First-principles data

* aqueous species Mn(NO$_3$)(H$_2$O)$_5$⁺, octahedral, sextet, ligand bound by 1 O; ligand, in any protonation state: nitrate: B3LYP-D4/C-PCM with no outer waters r(O–H) for the most positive H 0.971 Å, zero-point energy 356.8 kJ mol⁻¹, co-ordination number of the manganese centre 6
* [Cd(C$_2$H$_3$N$_3$)(H$_2$O)$_5$]²⁺ in aqueous solution, octahedral, singlet, ligand bound by 1 ring N, protonated at ring N; ligand, in any protonation state: 1,2,4-triazole: B3LYP-D4/C-PCM with no outer waters r(O–H) for the most positive H 0.971 Å, zero-point energy 474.9 kJ mol⁻¹, co-ordination number of the cadmium centre 6
* aqueous species Ru(C$_3$H$_5$NO$_2$S)(H$_2$O)$_3$⁺, octahedral, doublet, ligand bound by 1 amine N, 1 carboxyl O and 1 thiol S; ligand, in any protonation state: L-cysteinate: B3LYP-D4/C-PCM with no outer waters r(O–H) for the most positive H 0.972 Å, zero-point energy 438.4 kJ mol⁻¹, co-ordination number of the ruthenium centre 6
* aqueous [Al(C4H2O4)(H2O)4]⁺, octahedral, singlet, ligand bound by 2 carboxyl O; ligand, in any protonation state: maleate: B3LYP-D4/C-PCM with no outer waters r(O–H) for the most positive H 0.973 Å, zero-point energy 427.8 kJ mol⁻¹, co-ordination number of the aluminum centre 6
* aqueous [TiO(H3PO4)(H2O)4]²⁺, distorted octahedral, singlet, ligand bound by 1 phosphoryl O, protonated at phosphoryl O ×3; ligand, in any protonation state: phosphate: B3LYP-D4/C-PCM with no outer waters r(O–H) for the most positive H 0.976 Å, zero-point energy 399.5 kJ mol⁻¹, co-ordination number of the titanium centre 6
* aqueous species Fe(C$_5$H$_7$O$_2$)(OH)(H$_2$O)$_3$⁺, octahedral, sextet, ligand bound by 2 carbonyl O; ligand, in any protonation state: acetylacetonate: B3LYP-D4/C-PCM with no outer waters r(O–H) for the most positive H 0.972 Å, zero-point energy 518.0 kJ mol⁻¹, co-ordination number of the iron centre 6
* aqueous species Ce(H$_3$SiO$_4$)(OH)(H$_2$O)$_6$⁺, square antiprismatic, doublet, ligand bound by 1 O, protonated at O ×3; ligand, in any protonation state: silicate: B3LYP-D4/C-PCM with no outer waters r(O–H) for the most positive H 0.970 Å, zero-point energy 527.7 kJ mol⁻¹, co-ordination number of the cerium centre 8
* [TeO(HO$_2$)(OH)$_4$]⁻ in aqueous solution, octahedral, singlet, ligand bound by 1 O, protonated at O; ligand, in any protonation state: peroxide: B3LYP-D4/C-PCM with no outer waters r(O–H) for the most positive H 0.976 Å, zero-point energy 191.5 kJ mol⁻¹, co-ordination number of the tellurium centre 6
* aqueous [Cd(C3H3N2)(H2O)5]⁺, octahedral, singlet, ligand bound by 1 ring N; ligand, in any protonation state: pyrazole: B3LYP-D4/C-PCM with no outer waters r(O–H) for the most positive H 0.971 Å, zero-point energy 470.3 kJ mol⁻¹, co-ordination number of the cadmium centre 6
* aqueous [Mg(H3SiO4)(H2O)5]⁺, octahedral, singlet, ligand bound by 1 O, protonated at O ×3; ligand, in any protonation state: silicate: B3LYP-D4/C-PCM with no outer waters r(O–H) for the most positive H 0.970 Å, zero-point energy 446.1 kJ mol⁻¹, co-ordination number of the magnesium centre 6
* aqueous [FeF5(H2O)]²⁻, octahedral, sextet: B3LYP-D4/C-PCM with no outer waters r(O–H) for the most positive H 0.971 Å, zero-point energy 83.6 kJ mol⁻¹, co-ordination number of the iron centre 6
* aqueous [Ni(NO3)(OH)(H2O)4], octahedral, triplet, ligand bound by 1 O; ligand, in any protonation state: nitrate: B3LYP-D4/C-PCM with no outer waters r(O–H) for the most positive H 0.971 Å, zero-point energy 333.7 kJ mol⁻¹, co-ordination number of the nickel centre 6